Calculated properties

crystal, space group, method, result
LaPt2Ge, Pnma, r2SCAN, average QTAIM atomic volume of La 20.0 Å^3; average QTAIM atomic volume of Pt 22.3 Å^3; average QTAIM atomic volume of Ge 15.2 Å^3
Y2NbRu5Si2, P4/mbm, r2SCAN, average QTAIM atomic volume of Y 13.7 Å^3; average QTAIM atomic volume of Nb 14.0 Å^3; average QTAIM atomic volume of Ru 19.7 Å^3; average QTAIM atomic volume of Si 10.9 Å^3
CoTe2, P63mc, r2SCAN+rVV10, average QTAIM atomic volume of Co 11.9 Å^3; average QTAIM atomic volume of Te 28.5 Å^3
Al2PuCmO6, Cm, r2SCAN+U, average QTAIM atomic volume of Al 3.0 Å^3; average QTAIM atomic volume of Pu 16.3 Å^3; average QTAIM atomic volume of Cm 15.7 Å^3; average QTAIM atomic volume of O 11.3 Å^3
K2LiNbS4, P-1, r2SCAN+rVV10, average QTAIM atomic volume of K 22.0 Å^3; average QTAIM atomic volume of Li 3.7 Å^3; average QTAIM atomic volume of Nb 14.3 Å^3; average QTAIM atomic volume of S 36.6 Å^3
Y4GaC2Bi, P-6m2, r2SCAN, average QTAIM atomic volume of Y 15.8 Å^3; average QTAIM atomic volume of Ga 34.6 Å^3; average QTAIM atomic volume of C 20.6 Å^3; average QTAIM atomic volume of Bi 38.3 Å^3
La2YbSe4, I-42d, r2SCAN+rVV10, average QTAIM atomic volume of La 21.1 Å^3; average QTAIM atomic volume of Yb 16.7 Å^3; average QTAIM atomic volume of Se 30.3 Å^3
Fe2TiSb, Fm-3m, r2SCAN, average QTAIM atomic volume of Fe 13.2 Å^3; average QTAIM atomic volume of Ti 9.9 Å^3; average QTAIM atomic volume of Sb 19.3 Å^3
UPuFeIr, F-43m, r2SCAN, average QTAIM atomic volume of U 17.9 Å^3; average QTAIM atomic volume of Pu 18.2 Å^3; average QTAIM atomic volume of Fe 12.6 Å^3; average QTAIM atomic volume of Ir 20.4 Å^3
V4O3F5, Cm, r2SCAN+U, average QTAIM atomic volume of V 8.6 Å^3; average QTAIM atomic volume of O 13.4 Å^3; average QTAIM atomic volume of F 12.2 Å^3
GeTe2, C2/c, r2SCAN+rVV10, average QTAIM atomic volume of Ge 19.3 Å^3; average QTAIM atomic volume of Te 42.8 Å^3
AgZn5, Amm2, r2SCAN, average QTAIM atomic volume of Ag 17.3 Å^3; average QTAIM atomic volume of Zn 14.0 Å^3
Y11Nb3O24, P1, r2SCAN, average QTAIM atomic volume of Y 12.4 Å^3; average QTAIM atomic volume of Nb 9.4 Å^3; average QTAIM atomic volume of O 14.3 Å^3
Cr4SbSe8, R-3m, r2SCAN, average QTAIM atomic volume of Cr 10.6 Å^3; average QTAIM atomic volume of Sb 21.5 Å^3; average QTAIM atomic volume of Se 29.7 Å^3
YIrB4, I4/mmm, r2SCAN, average QTAIM atomic volume of Y 13.4 Å^3; average QTAIM atomic volume of Ir 17.8 Å^3; average QTAIM atomic volume of B 8.7 Å^3
C2H11N9O8, Cc, r2SCAN+rVV10, average QTAIM atomic volume of C 4.1 Å^3; average QTAIM atomic volume of H 2.4 Å^3; average QTAIM atomic volume of O 14.8 Å^3; average QTAIM atomic volume of N 11.8 Å^3